Relaxed structures from a DFT study of these cases:
- the sublimation MoSF4(s) → MoSF4(g); chain structure
- the sublimation 2 MoSF4(s) → Mo2F8S2(g); chain structure
- solid MoSF4; chain structure
- gaseous MoSF4
- gaseous Mo2F8S2, the dimer of MoSF4

They can include metastable forms, forms that only their symmetry keeps from distorting, and reference structures, such as a clean host or a free molecule. Many lattices were held, and may come from another functional.

The crystal (MoSF4), relaxed in rev-vdW-DF2 with the lattice free:
{"group": "Pca2_1", "cell": {"a": 11.127, "b": 8.393, "c": 28.065}, "sites": [["F", "4a", 0.0267, 0.6293, 0.5543], ["F", "4a", 0.0369, 0.9069, 0.1771], ["F", "4a", 0.0375, 0.9764, 0.275], ["F", "4a", 0.0565, 0.2346, 0.8332], ["F", "4a", 0.0568, 0.2031, 0.2056], ["F", "4a", 0.0697, 0.4884, 0.7538], ["F", "4a", 0.0786, 0.2857, 0.4866], ["F", "4a", 0.0796, 0.1731, 0.5731], ["F", "4a", 0.0993, 0.6289, 0.0476], ["F", "4a", 0.1317, 0.8304, 0.9739], ["F", "4a", 0.1328, 0.7838, 0.3884], ["F", "4a", 0.1345, 0.2438, 0.1121], ["F", "4a", 0.1354, 0.9551, 0.0596], ["F", "4a", 0.1386, 0.8126, 0.7528], ["F", "4a", 0.1502, 0.6175, 0.8324], ["F", "4a", 0.1529, 0.703, 0.2914], ["F", "4a", 0.1642, 0.1087, 0.7271], ["F", "4a", 0.1705, 0.3817, 0.3998], ["F", "4a", 0.1942, 0.5641, 0.4752], ["F", "4a", 0.1969, 0.3378, 0.0212], ["F", "4a", 0.2229, 0.1535, 0.9477], ["F", "4a", 0.2252, 0.99, 0.3293], ["F", "4a", 0.2317, 0.5836, 0.2112], ["F", "4a", 0.2411, 0.5101, 0.6029], ["Mo", "4a", 0.0162, 0.8732, 0.0203], ["Mo", "4a", 0.0683, 0.9449, 0.7035], ["Mo", "4a", 0.0708, 0.9091, 0.3394], ["Mo", "4a", 0.1007, 0.4482, 0.0911], ["Mo", "4a", 0.2203, 0.556, 0.7745], ["Mo", "4a", 0.2356, 0.3749, 0.955], ["S", "4a", 0.009, 0.5458, 0.1486], ["S", "4a", 0.0114, 0.9069, 0.8771], ["S", "4a", 0.0669, 0.9222, 0.4939], ["S", "4a", 0.0701, 0.4521, 0.9295], ["S", "4a", 0.1663, 0.8699, 0.6444], ["S", "4a", 0.1958, 0.343, 0.2918]]}

A free molecule (4 F, 1 Mo and 1 S atoms), relaxed in rev-vdW-DF2:
6
pbc="F F F"
F 1.23 0.752 -1.187
F -1.31 0.711 -1.126
F -1.242 0.249 1.373
F 1.299 0.29 1.311
S 0.024 -2.028 -0.376
Mo 0 0.025 0.005

A free molecule (8 F, 2 Mo and 2 S atoms), relaxed in rev-vdW-DF2:
12
pbc="F F F"
F 1.468 -0.201 -2.23
F 2.487 2.154 -2.24
F 2.011 2.27 0.281
F -1.539 -0.995 -0.74
F -1.643 0.568 1.281
F -0.195 -1.072 2.64
F -0.086 -2.646 0.599
S -0.545 2.117 -1.547
S -2.934 -2.218 1.749
F 0.878 -0.003 0.235
Mo 1.304 1.271 -1.114
Mo -1.206 -1.243 1.087

A free molecule (8 F, 2 Mo and 2 S atoms), relaxed in rev-vdW-DF2:
12
pbc="F F F"
F 0.255 -0.648 -2.239
F -2.089 0.475 -2.23
F -2.322 -0.185 0.273
F 2.322 0.185 -0.273
F 2.089 -0.475 2.23
F -0.255 0.648 2.239
F -0.023 1.258 -0.256
S -2.071 -2.572 -1.65
S 2.071 2.572 1.65
F 0.023 -1.258 0.256
Mo -1.228 -0.735 -1.124
Mo 1.228 0.735 1.124
